r2SCAN meta-GGA predicts that the (11-22) surface of Nb2Ni3Si (P63/mmc) has an E$_{surf}$ of 2.57 J m⁻². r2SCAN meta-GGA gives the ordered Ag$_2$Hg$_{0.125}$Cd$_{0.875}$SiS$_4$ (110) surface (Cm) an E$_{surf}$ of 0.27 J m⁻². r2SCAN meta-GGA predicts that the (10-13) surface of ScZr2N3 (P-3m1) has an E$_{surf}$ of 1.97 J m⁻². r2SCAN+U predicts that the Y$_{16}$Mo$_{15}$SbO$_{48}$ (121) surface (P$\bar{1}$) has an E$_{surf}$ of 1.48 J m⁻². r2SCAN meta-GGA predicts that the (110) surface of Zr4Ni2N (Fd-3m) (no spin) has an E$_{surf}$ of 2.15 J m⁻². r2SCAN+rVV10 gives the silicon monoselenide (010) surface (Pmna) an E$_{surf}$ of 0.09 J m⁻². r2SCAN+rVV10 predicts that the LaY$_2$Te$_4$ (130) surface (Cmcm) has an E$_{surf}$ of 0.59 J m⁻². r2SCAN+rVV10 gives the La$_3$MgN (210) surface (Pm$\bar{3}$m) an E$_{surf}$ of 1.04 J m⁻². r2SCAN meta-GGA predicts that the (110) surface of Co19Si8B4 (C2) has an E$_{surf}$ of 2.40 J m⁻². DFT-LDA predicts that the Sc$_6$N$_5$ (131) surface (C2/m) has an E$_{surf}$ of 1.52 J m⁻². r2SCAN meta-GGA gives the (110) surface of WMn2B4 (Immm) an E$_{surf}$ of 2.04 J m⁻². r2SCAN meta-GGA gives the Zr$_3$Cu$_4$Ge$_2$ (11$\bar{2}$0) surface (P$\bar{6}$2m) an E$_{surf}$ of 1.89 J m⁻². r2SCAN meta-GGA gives the (100) surface of NdInO3 (Pnma) an E$_{surf}$ of 1.28 J m⁻². r2SCAN+rVV10 gives the Sn$_2$Te$_3$ (101) surface (Pnma) (remark: perhaps lowered by a distortion) an E$_{surf}$ of 0.31 J m⁻². r2SCAN+U+rVV10 predicts that the triclinic copper(II) metavanadate (100) surface has an E$_{surf}$ of 0.84 J m⁻². r2SCAN meta-GGA predicts that the CsCl-type LuZn (111) surface has an E$_{surf}$ of 1.49 J m⁻². r2SCAN+rVV10 predicts that the InSnBi (001) surface (Pnma) has an E$_{surf}$ of 0.49 J m⁻². r2SCAN meta-GGA gives the Zr$_5$CSb$_3$ (21$\bar{3}$0) surface (P6$_3$/mcm) an E$_{surf}$ of 1.20 J m⁻². r2SCAN+rVV10 gives the PtGeSe (010) surface (Pca2$_1$) an E$_{surf}$ of 0.90 J m⁻². r2SCAN meta-GGA predicts that the (11-3) surface of HfZr4N (C2/c) has an E$_{surf}$ of 2.01 J m⁻². RPBE gives the (10-10) surface of SmMn6Ge6 (P6/mmm) an E$_{surf}$ of 1.25 J m⁻². r2SCAN meta-GGA gives the PbGe$_7$ (211) surface (P$\bar{4}$3m) an E$_{surf}$ of 0.85 J m⁻². r2SCAN+rVV10 predicts that the (010) surface of MgIn2GeN4 (Pc) has an E$_{surf}$ of 1.68 J m⁻². r2SCAN+rVV10 predicts that the NaGeTe$_2$ (011) surface (P$\bar{1}$) has an E$_{surf}$ of 0.29 J m⁻². r2SCAN+rVV10 predicts that the sulvanite-type copper tantalum telluride (111) surface (remark: may be polar) has an E$_{surf}$ of 0.76 J m⁻². r2SCAN meta-GGA gives the Mg$_2$AgIn (110) surface (P4/mmm) an E$_{surf}$ of 0.72 J m⁻². r2SCAN meta-GGA gives the magnesium germanium diphosphide (116) surface (I$\bar{4}$2d) (remark: may be polar) an E$_{surf}$ of 0.89 J m⁻². r2SCAN meta-GGA gives the Pb$_2$La$_2$O$_7$ (110) surface (Fd$\bar{3}$m) an E$_{surf}$ of 1.04 J m⁻². r2SCAN meta-GGA predicts that the (010) surface of Gd3AlTa12O36 (Cm) (remark: may be polar) has an E$_{surf}$ of 1.67 J m⁻². r2SCAN meta-GGA gives the bismuth titanate niobate (100) surface (P2$_1$) an E$_{surf}$ of 0.79 J m⁻². r2SCAN meta-GGA predicts that the (20-21) surface of WC-type NbN (P-6m2) has an E$_{surf}$ of 2.95 J m⁻². DFT (PBEsol) gives the (110) surface of Nb36CrSi23 (Pmm2) (no spin) an E$_{surf}$ of 2.35 J m⁻².